DFT results

Crystal  Space group  Case  experiment  Functional  Remark  Result
Nb<sub>2</sub>Se<sub>9</sub>  P-1, No. 2  -  -  r²SCAN+rVV10  -  net magnetic moment 0.0 μB per atom
BeZn<sub>7</sub>Mg<sub>24</sub>Te<sub>32</sub>  P-43m, No. 215  -  -  HSEsol  -  volume 32 Å³ per atom
HgLa<sub>3</sub>O<sub>2</sub> (01-13)  P-3m1, No. 164  -  -  r2SCAN  -  work function 2.4 eV
Ta<sub>3</sub>CuO<sub>8</sub>  P2<sub>1</sub>/c, No. 14  -  -  r2SCAN  -  density 8.75 g/cm³; energy above competing phases 36 meV/atom; cohesive energy 6.94 eV/atom
GeNb<sub>16</sub>V<sub>15</sub>O<sub>80</sub>  Cm, No. 8  -  -  r2SCAN  -  volume 16 Å³ per atom
Zn<sub>3</sub>LaGe (130)  Cmcm, No. 63  -  -  r2SCAN  -  work function 3.5 eV
rocksalt YSb  -  -  density 5.97 g/cm³ (cubic)  PBEsol  -  density 6.11 g/cm³; states at Fermi level 0.15 per eV per atom
Co<sub>2</sub>SrGe<sub>2</sub>  I4/mmm, No. 139  -  -  r2SCAN  -  net magnetic moment 0.0 μB per atom
Tl5PbBi2  Pbam  -  -  RPBE  relaxed again to a volume 8% larger than its try's  adsorption energy of C by RPBE 4.81 eV
OsLi<sub>2</sub>O<sub>4</sub>  P-1, No. 2  -  -  r²SCAN+rVV10  -  elongation of the equilibrium shape 1.04; flatness of the equilibrium shape 1.39; share of the equilibrium shape on its main form of face 37 %; mean surface energy of the equilibrium shape 0.73 J/m²; formation energy of a 5 nm particle -1.584 eV per atom; sphericity of the equilibrium shape 0.872
Ir<sub>17</sub>CoMg<sub>36</sub> (110)  P4/mmm, No. 123  -  -  r2SCAN  -  surface energy 1.6 J/m²
SrIn2Bi2  P63/mmc  -  -  PBEsol  -  formation energy -0.3 eV per atom
AlYO<sub>3</sub> perovskite  -  -  -  r²SCAN+rVV10  -  net magnetic moment 0.0 μB per atom
MnCoRu14  P4/mmm  -  -  r2SCAN  -  volume 13 Å³ per atom
TiCr<sub>7</sub>O<sub>12</sub>  P1, No. 1  -  -  r2SCAN  -  volume 10 Å³ per atom
In<sub>3</sub>BiTe<sub>3</sub>  Cm, No. 8  -  -  HSE06  -  theoretical least direct gap 0.31 eV
Lu<sub>12</sub>Sb<sub>3</sub>PO<sub>28</sub> (40-1)  C2/m, No. 12  -  -  r2SCAN  -  surface energy 1.2 J/m²
Zn<sub>2</sub>CdMg<sub>2</sub>Te<sub>5</sub>  C2, No. 5  -  -  r²SCAN+rVV10  -  density 4.92 g/cm³; energy above competing phases 12 meV/atom; cohesive energy 2.80 eV/atom
GaHg<sub>2</sub>CuS<sub>4</sub>  Cm, No. 8  -  -  HSE06  -  net magnetic moment 0.0 μB per atom
zircon-type NbBO<sub>4</sub> (101)  -  -  -  PET-MAD, on structures that it relaxed and DFT didn't  on (101), C next to Nb, H to O  energy of CH4's fragments side by side by a learned potential, which relaxed the structures 0.83 eV
TiCa<sub>2</sub>O<sub>4</sub>  I4/mmm, No. 139  V<sub>O</sub> (q = 0), oxygen chemical potential at its upper limit  -  r2SCAN  -  formation energy 4.3 eV
Co<sub>2</sub>MgLa<sub>2</sub> (061)  Cmmm, No. 65  -  -  PBEsol  -  surface energy 0.8 J/m²
MnWP<sub>2</sub>  P2<sub>1</sub>/m, No. 11  -  -  r2SCAN  -  bulk modulus 116 GPa
NiLaLi  Cmcm, No. 63  -  -  r2SCAN  -  volume 23 Å³ per atom
PdSnAs  P21/c  -  -  r²SCAN+rVV10  -  elongation of the equilibrium shape 1.04; flatness of the equilibrium shape 1.143; share of the equilibrium shape on its main form of face 22 %; mean surface energy of the equilibrium shape 1.11 J/m²; formation energy of a 5 nm particle -0.185 eV per atom; sphericity of the equilibrium shape 0.93
chalcopyrite AlCuSe<sub>2</sub>  -  -  density 4.69 g/cm³ (chalcopyrite, 298 K)  r²SCAN+rVV10  -  density 4.83 g/cm³; energy above competing phases -35 meV/atom; cohesive energy 4.05 eV/atom
Rh<sub>3</sub>Ni<sub>2</sub>La  P6/mmm, No. 191  -  -  r2SCAN  -  shear modulus 74 GPa; Young's modulus 194 GPa
Lu17Al6CrO36  P1  (010) surface  -  r2SCAN  may be polar  surface energy 1.8 J/m²
TiCa<sub>4</sub>N<sub>4</sub>  P-1, No. 2  -  -  HSE06  -  theoretical least direct gap 2.62 eV
Rh2O3(II)-type In<sub>2</sub>O<sub>3</sub> (100)  -  -  In2O3 (Ia-3): electron affinity 4.5 eV, ionisation energy 8.15 eV  r²SCAN+rVV10  about 1.4 eV more on a face of like energy  semilocal electron affinity 4.79 eV; semilocal ionisation energy 6.38 eV
Mg3CdS4  P-43m  Pd on Mg's site  -  the study of a defect (r²SCAN, against HSE06's band edges)  -  defect's formation energy in mid-gap, under the growth that favours it 1.85 eV
AlLaSi (110)  I4<sub>1</sub>md, No. 109  -  -  r2SCAN  -  surface energy 1.1 J/m²